AgGa8Pd2 in C2/m, no. 12 by r2SCAN -> average Bader charge of Pd -0.67 e, average Bader charge of Ag -0.14 e, average Bader charge of Ga 0.19 e
BiScSeY in R3m, no. 160 by r2SCAN+rVV10 -> theoretical electronic band gap 0.0 eV
Sc3MnFe8 in R3m by r2SCAN -> average Bader charge of Sc 1.45 e, average Bader charge of Mn 0.28 e, average Bader charge of Fe -0.58 e
Ag2F6GaPd in P-1, no. 2 by r2SCAN -> elastic constant C44 18.3 GPa, elastic constant C55 30.3 GPa, elastic constant C66 32.9 GPa, elastic constant C14 -6.2 GPa, elastic constant C15 -17.4 GPa, elastic constant C16 2.3 GPa